Computed values

optB88-vdW//rev-vdW-DF2 predicts that the reaction W(CO)6(g) + 2 SiH3CH3(g) → WSi2(s) + 6 CO(g) + 2 H2(g) + 2 CH4(g), per W(CO)6 consumed (remark: this method missed its lab check, putting depositions too far uphill) has an electronic reaction energy ΔE_r of 3.55 eV, a Gibbs free energy change at 200 °C for gaseous reactants and products each at 1 bar of -1.02 eV, a Gibbs free energy change at 300 °C for gaseous reactants and products each at 1 bar of -1.91 eV and a Gibbs free energy change at 400 °C for gaseous reactants and products each at 1 bar of -2.79 eV.

ωB97X-D3(BJ) gives the ligand-exchange pathway from MoO2Br2 + SiCl4 to MoO2BrCl + SiBrCl3 in the gas phase a distance between the Mo and Br atoms of the reacting bond in the first reactant of 2.38 angstrom, a Mayer bond order in reactant 1 of the Mo–Br bond involved in the reaction of 1.03, a Hirshfeld charge of Mo in the first reactant of 0.83 e, a Si–Cl bond length (reacting bond, second reactant) of 2.02 angstrom, a MBO of the reacting Si–Cl bond in reactant 2 of 1.25 and a Hirshfeld charge on Si in the second reactant of 0.34 e.

RPBE-D3(0) on r2SCAN+rVV10 geometries gives one selenium atom on defect-free free-standing hexagonal bilayer SiO2 (remark: r2SCAN+rVV10 missed the one such barrier measured; partly strain, at r2SCAN+rVV10's lattice constant) a transition-state energy E_TS for penetration (isolated-atom reference) of 1.30 eV.

r2SCAN with HSE06 band edges gives the Br_O defect in alpha-niobium dioxide (on the 16f site with 3 Nb neighbours at a mean 2.04 Å, in the growth that favours it most, with chemical potentials relative to the elements of -1.28 eV for Br and -3.82 eV for O) (remark: a lower state may be missing; not converged with the cell's size; not checked against measurements) an E_form at the VBM (q = +1) of 2.07 eV and an E_form (E_F at midgap) of 2.82 eV.

ωB97M-V//ωB97X-D3(BJ) predicts that the gas-phase silylation Ir(CH2CHCHCH2)Cp + SiH4 → Ir(CH2CHCHCH2)(SiH3) + CpH (remark: not checked against measurements) has a H(TS) − ΣH(isolated starting reactants) at 298 K for step 1 of 2 on the singlet path of 112.8 kJ/mol.

B2GP-PLYP-D3(BJ)//ωB97X-D3(BJ) gives gaseous AlCl3(OH2) (name: aquatrichloroaluminium) (remark: not checked against measurements) a VIE of 11.23 eV, a first adiabatic ionization energy of 10.37 eV, a vertical electron affinity of 0.20 eV, an adiabatic electron affinity (anion is a weakly bound complex of fragments) of 0.92 eV and a vertical detachment energy of the anion (weakly bound fragments) of 6.39 eV.

binary-encounter-Bethe (BEB) theory on Hartree-Fock orbitals with an ωB97M-V threshold gives gaseous Ta(NtBu)(NMe2) (name: (tert-butylimido)(dimethylamido)tantalum) (remark: not checked against measurements; Hartree-Fock's electronic state may differ from DFT's) a total EI cross section (50 eV) of 24.8 Å², a total EI cross section (70 eV) of 26.0 Å², a total EI cross section (100 eV) of 25.1 Å², a total EI cross section (200 eV) of 19.7 Å², a total EI cross section (500 eV) of 11.5 Å² and a total EI cross section (1000 eV) of 6.97 Å².

PBE0-D3(BJ)//ωB97X-D3(BJ) gives the gas-phase ion-pair formation e⁻ + HfCp(NMe2)3 → HfCp(NMe2)2⁺ + NMe2⁻ + e⁻ (remark: not checked against measurements) a reaction threshold energy from thermochemistry at 0 K of 8.55 eV.

LAK on r2SCAN geometries gives an O vacancy holding one H (charge 0; as H on metal; the missing O was bonded to 2 In, 1 Ga and 1 Zn; nearest metals Zn at 1.9 Å, Ga at 1.9 Å, In at 2.0 Å, In at 2.4 Å and Zn at 3.2 Å) in amorphous InGaZnO4 (cooled at 3 K/ps) (remark: not checked against measurements; a learned potential made the glass; it may ionize in a larger cell; this form is never the stable one in HSE06) an In, Ga and H hyperfine-induced ESR width (SD of the full spectrum about its centre) of 157.8 mT, a root-mean-square width of the entire electron spin resonance spectrum arising from indium, gallium and hydrogen hyperfine interactions (neglecting the nucleus that broadens it most) of 55.0 mT and a normalized participation ratio of the spin density (~170-atom cell) of 0.049.

r2SCAN with HSE06 band edges predicts that the H_N defect in wurtzite aluminum nitride [P63mc] (remark: a charge may not be stable) has a lowest thermodynamically stable charge state of -2 e.

transition-state theory on rev-vdW-DF2 on r2SCAN+rVV10 geometries predicts that a single He atom on a pristine freestanding h-BN monolayer (remark: not checked against measurements; rough, by a factor of ten or more; no tunnelling) has a per-pore rate of crossing the membrane barrier as log₁₀(r/s⁻¹), from the free gas at 25 °C and 1 bar of -148.1 and a per-pore rate of crossing the membrane barrier as log₁₀(r/s⁻¹), from the free gas at 400 °C and 1 bar of -62.0.

HSE06 on r2SCAN geometries gives an O atom (bonded to 3 In; 3.56 Å from the defect) at an O vacancy holding one H (charge +1; as H on metal; the missing O was bonded to 2 In and 1 Ga; nearest metals Ga at 2.0 Å, In at 2.4 Å, In at 2.7 Å, In at 3.1 Å and In at 3.3 Å) in a-InGaZnO (In:Ga:Zn = 10:1:1) (remark: such values missed their lab check; a learned potential made the glass) a ¹⁷O NMR quadrupolar coupling parameter C_Q of 4.87 MHz.

PBE0-D3(BJ)//ωB97X-D3(BJ) gives the gas-phase dissociative ionization e⁻ + GaFBr2 → GaBr2 + F⁺ + 2 e⁻ (remark: not checked against measurements) a reaction threshold energy from thermochemistry at 0 K of 22.36 eV.

RPBE on rescaled r2SCAN geometries predicts that a freestanding 1.79 nm thick membrane with (100) surface orientation, made of Al (aluminum) [Fm-3m] (9 atomic layers, 300 K, current along [001]) (remark: not checked against measurements) has a ballistic conductance per width G/W at -0.2 eV relative to the Fermi level of 31.7 G₀/nm, a ballistic conductance per width G/W at -0.1 eV relative to the Fermi level of 32.3 G₀/nm, a ballistic conductance per width G/W at +0.1 eV relative to the Fermi level of 34.8 G₀/nm and a ballistic conductance per width G/W at +0.2 eV relative to the Fermi level of 35.6 G₀/nm.

RPBE//rev-vdW-DF2 predicts that the reaction O3* → O2* + O* on Ni(111) (remark: it probably has a faster way to split; no saddle, as the path falls straight to the products) has an energy of the highest point on the proposed path relative to the gas-phase reactant of -1.74 eV.

ωB97M-V//ωB97X-D3(BJ) gives gaseous Zr(SiH3)(OMe)2 (name: dimethoxo(silyl)zirconium) (remark: not checked against measurements; a ground state's spin is unsure) an electron affinity (adiabatic) of 0.64 eV.